Calculated properties

| Compound | Space group | Case | Functional | ΔM_tot (excluding 4f moments) [μB] |
|---|---|---|---|---|
| KHoC2O6 | C2/c, monoclinic | neutral Ho-site vacancy, under holmium-rich conditions | r2SCAN | 3 |